DFT results

We ran PBEsol on Sr3CaAl4O10 (space group P1) and found that its average electron effective mass is 0.43 m_0. We ran r2SCAN+rVV10 on trigonal Bi12 Ge3 Si2 Te19 (space group P31m) (widely separated impurity pair) (remark: doubtful: the cells may differ in a second way, such as a distortion that only some of them made, so their differences needn't come from the stated change) and found that its shortest Si···Si pair distance d_min is 4.972 Å. When a trigonal Al1 Ga3 P2 Sb2(11-20) slab (space group P3m1) (10.2 Å thick film) is calculated with rMS-RPBEl, the conduction band minimum below the vacuum level is 3.8 eV. When Pt substituting for Ir in B2 IrAl (space group Pm-3m) (1 in 16) is calculated with LDA (remark: doubtful: it includes the strain energy of another functional's geometry), the ΔE_sub is 0.4 eV. When a tetragonal Ca1 Ir2 Sn2(1 1 0) slab (space group P4/nmm) (4.4 Å thick film) is calculated with HSE06 (remark: doubtful), the E_vac − E_F is 3.8 eV. We ran vdW-DF3-opt2 on the (010) surface of NiCu2Al2 (space group Cm) (5.3 Å film) (remark: doubtful) and found that its average DOS within approximately ±0.2 eV of the Fermi level is 0.384 states/eV per atom. We ran r2SCAN+D3(BJ)-ATM on a neutral Ta-on-Hf antisite in HfTaVC2 (space group R3m) (35-atom cell, from the pure elements) and found that its formation enthalpy is -0.1 eV. We ran r2SCAN on Mo substituting for Zr in ZrRu3C (space group Pm-3m) (1 in 8) and found that its average DOS within approximately ±0.4 eV of the Fermi level is 0.360 states/eV per atom.